Simulation summary

When Hg3 Se2 Sn2 Te3 (R3m) is calculated with DFT (PBEsol), the volume is 26.7 Å3/atom. We ran rVV10 on ordered CuBr0.5I0.5 (P42cm) and found that its computed E_g is 1.78 eV. When In4Si3GeO14 (Pm) is calculated with MACE-MPA-0 (machine-learned potential) (remark: without LO-TO splitting), the maximum zone-center phonon frequency (no LO-TO splitting) is 989 cm-1. We ran vdW-DF on Cd4 Se1 Te4 Zn1 (I-4m2) and found that its volume is 34.9 Å3/atom. When SrPt2Au3 intermetallic (P6/mmm) is calculated with BEEF-vdW, the formation energy from the elements is -0.44 eV/atom. When As3 S1 Sc2 Y2 (Cmmm) is calculated with HSE06 hybrid DFT, the volume is 21.9 Å3/atom. We ran rev-vdW-DF2 on Ge1 S1 Sc2 Te3 (R3m) (+0.5% (0001) biaxial strain) and found that its average DOS within approximately ±0.2 eV of the Fermi level is 0.268 states/eV per atom. We ran HSE06+BSE on Sn2ZrF8 (tin zirconium fluoride) (C2/m) (+2.4% (001) biaxial strain) and found that its E_b (lowest direct exciton) is 0.978 eV, its lowest optically allowed excitonic transition energy is 4.424 eV and its RI at 589 nm (incl. excitons) is 1.888. We ran HSE06 hybrid DFT on K2ScTlI6 (potassium scandium thallium iodide) (R3) and found that its computed lowest direct band-gap energy E_dir is 3.438 eV. When B2 C2 Ca1 (Pnnm) is calculated with PET-OMAD-S (machine-learned potential), the volume is 10.8 Å3/atom. We ran revTPSS on CaPd2Sb (calcium palladium antimonide) (R-3m) and found that its formation energy from the elements is -0.70 eV/atom. We ran r2SCAN meta-GGA on Sc4ZrTi3In4 intermetallic (C2/m) and found that its mean Zr–neighbor distance (14 nearest neighbors) is 3.226 angstrom and its mean Ti–neighbor distance (14 nearest neighbors) is 3.201 angstrom. When Bi1 F12 Mg1 Sb1 (P1) (+1.5% (001) biaxial strain) is calculated with rVV10, the volume is 13.9 Å3/atom. When AlHfBi intermetallic (P4/nmm) is calculated with DFT (PBEsol), the softest optical mode frequency at q = 0 (negative if unstable) is 55.89 cm-1. We ran r2SCAN meta-GGA on ZnRuGa (Pmmm) (on the lattice of MgRuGa) and found that its avg. NN distance r_NN is 2.568 angstrom and its mean bond length between the Zn site and its 10 nearest neighbours is 2.893 angstrom. When ordered GaTe0.25S0.75 (P3m1) is calculated with PET-MAD-S 1.6+D3(BJ) (machine-learned potential), the formation energy from the elements is -0.69 eV/atom. When TiPtAuAg (I-4m2) is calculated with PET-MAD-S 1.6 (machine-learned potential), the volume is 16.1 Å3/atom. We ran HSE06+D3 on Al1 Hg1 I1 S1 (P3m1) (remark: without LO-TO splitting) and found that its maximum zone-center phonon frequency (no LO-TO splitting) is 458 cm-1. We ran BEEF-vdW on ordered Sr0.25Ca0.75S (P4/mmm) (-1.5% [110] uniaxial strain) and found that its volume is 24.7 Å3/atom. We ran HSE06 hybrid DFT on HfZrNbTe6 (hafnium zirconium niobium telluride) (P3m1) (+1.6% (0001) biaxial strain) and found that its computed E_g is 0.00 eV. We ran r2SCAN meta-GGA on NbCr3C4 (niobium chromium carbide) (Pm-3m) and found that its magnetic moment is 0.80 μ_B/atom. When SrBi2S6 (P-31m) is calculated with PBEsol+D3(BJ), the average DOS within approximately ±0.2 eV of the Fermi level is 0.342 states/eV per atom. When SrCu2 intermetallic (P6/mmm) is calculated with HSE06 hybrid DFT, the second-order elastic constant C13 is 28.44 GPa, the second-order elastic constant C33 is 48.94 GPa, the second-order elastic constant C44 is 23.18 GPa, the isotropic Poisson ratio (VRH) is 0.293, the longitudinal sound velocity v_l (polycrystalline) is 3.638 km/s and the v_t (polycrystal) is 1.969 km/s. When C2 F2 In1 O6 Rb5 (Pm) is calculated with DFT-LDA (remark: doubtful: it includes the strain energy of another functional's geometry), the formation energy from the elements is -2.13 eV/atom. When HfRuIrAl intermetallic (F-43m) is calculated with r2SCAN meta-GGA, the formation energy from the elements is -1.08 eV/atom. When Al3 B2 In1 P6 (P3m1) is calculated with r2SCAN meta-GGA (remark: without LO-TO splitting), the maximum zone-center phonon frequency (no LO-TO splitting) is 713 cm-1. We ran DFT-LDA on Nb2AlC (niobium aluminum carbide) (R3m) and found that its average DOS within approximately ±0.2 eV of the Fermi level is 0.392 states/eV per atom and its Fermi-surface average of v_F is 4.851 10⁵ m/s. When Ca1 I1 N1 Sr1 (P-3m1) (-1.5% (0001) biaxial strain) is calculated with r2SCAN meta-GGA, the strain perpendicular to the (0001) plane is 0.747 %. We ran r2SCAN meta-GGA on Ag1 F1 Se1 Sn1 (P4/nmm) and found that its density ρ is 6.904 g/cm3, its avg. NN distance r_NN is 2.646 angstrom, its length of lattice vector a is 4.059 angstrom, its c lattice constant is 9.475 angstrom and its mean bond length between the Sn site and its 4 nearest neighbours is 2.504 angstrom. We ran DFT-LDA on tellurobismuthite (Bi2Te3) (+3% uniaxial deformation along [11-20], cell otherwise fixed) and found that its computed E_g is 0.28 eV. When unstrained Bi2Te3 (R-3m) is measured, the band gap is 0.14 eV (298 K, indirect). When GaAlO3 (R-3) is calculated with r2SCAN meta-GGA, the formation energy from the elements is -2.69 eV/atom. When ordered Cd0.75Zn0.25Se (Cm) is calculated with DFT-LDA, the harmonic mean of the directional hole effective masses is 0.157 m₀, the G_Hill is 18.60 GPa, the VRH-averaged elastic modulus E is 50.45 GPa, the isotropic Poisson ratio (VRH) is 0.357, the longitudinal sound velocity v_l (polycrystalline) is 3.815 km/s and the v_t (polycrystal) is 1.801 km/s.